First-principles data

decomposition of adsorbed CH2CH2C(O)CHCCCH to adsorbed CH2CH2CO and adsorbed CHCCCH on the Ir(100) surface by RPBE//rev-vdW-DF2 (remark: not checked against measurements) -> reaction energy with each species adsorbed separately -0.64 eV
the reaction CF3C(O)CCO* → CC(CF3)O* + CO* on Rh(100) by optB88-vdW//rev-vdW-DF2 (remark: not checked against measurements) -> reaction energy with each species adsorbed separately -0.69 eV